Computed values

Q: What does transition-state theory on optB88-vdW//r2SCAN+rVV10 give for the reaction O-H* + Hf(NMe2)4 → O-Hf(NMe2)3* + HNMe2 (Hf(NMe2)4 = tetrakis(dimethylamido)hafnium) at a full inhibitor layer of butanethiol (bound by BuSH + OH* → C4H9S* + H2O; 5.2 per nm²) on a-InGaZnO<sub>4</sub> (6.9 OH/nm²) (1.16 nm² supercell, gas pressure 10 Pa) (remark: not checked against measurements; from a constrained structure, not a true saddle; one patch of a glass that a learned potential made; the slab has a lower form; with estimated vibrations)?
A: The log10 of the rate constant of the reaction from the adsorbed state in s⁻¹ (250 °C) is -42.1.